DFT results

According to DFT (PBEsol), FeRhNiAl (Pmmm) (on the lattice of FeRhPtAl) has an average nearest-neighbor distance of 2.618 Å and a mean Ni-site bond distance (CN = 12) of 2.687 Å.